DFT (r2SCAN) run on Al₃AuPd₄La₂ (P4̄m2, tetragonal) finished: bare plasma frequency ωpl = 4.44 eV, square root of the mean-square Fermi velocity = 5.33 ×10⁵ m/s, figure of merit ρ0λ = 14.0 ×10⁻¹⁶ Ω m², lowest plasma frequency ωp = 3.02 eV, plasma frequency along the direction where it is highest = 5.00 eV, figure of merit ρλ along the optimal transport axis = 10.9 ×10⁻¹⁶ Ω m²
DFT (r2SCAN) run on Ir₄Fe (I4/m, tetragonal) (remark: metallic, and in good metals electrons carry most of the heat) finished: κe at 300 K (Wiedemann–Franz, PBEsol) = 26 W/(m·K), K/μ = 1.80, longitudinal sound velocity = 5.31 km/s, transverse acoustic velocity = 3.00 km/s, average elastic wave velocity vm = 3.33 km/s, Debye temperature (ΘD) = 413 K, minimum phonon thermal conductivity = 1.1 W/(m·K)
r2SCAN+rVV10 run on CdAsSe₂Cl (C2/m, monoclinic) finished: conduction-band effective mass = 0.33 m₀
r2SCAN+U run on Co₂Fr₃F₇ (I4/mmm, tetragonal) finished: avg. Bader vol. (Fr) = 34.5 Å³, avg. Bader vol. (Co) = 9.7 Å³, avg. Bader vol. (F) = 13.7 Å³